First-principles data

## ZrAgAl (No. 62)
r2SCAN meta-GGA results
states at the Fermi level per eV per atom of its element (Zr 4d): 0.69
states at the Fermi level per eV per atom of its element (Ag 4d): 0.063
states at the Fermi level per eV per atom of its element (Al 3p): 0.20